Simulation summary

Ba8PtGa2 [C2/m]
functional: r2SCAN+rVV10
cell volume per atom: 48.4 A^3/atom

Na3Ba2EuBiSb2 [Amm2]
functional: r2SCAN+rVV10
cell volume per atom: 33.7 A^3/atom

YIrSi [Pnma]
functional: r2SCAN
cell volume per atom: 17.9 A^3/atom

Sr3Ag2Al9 [Immm]
functional: r2SCAN
cell volume per atom: 21.6 A^3/atom